At the ωB97X-D3(BJ) level, gaseous Sb(OH)(OiPr)2⁻ (doublet, anion of: hydroxodiisopropoxoantimony) shows a minimum Sb–O distance between central atom and ligand of 1.993 angstrom, a max. central atom-ligand distance d(Sb-O) of 2.197 angstrom, a smallest O–Sb–O bond angle of 77 deg and a largest O–Sb–O bond angle of 163 deg.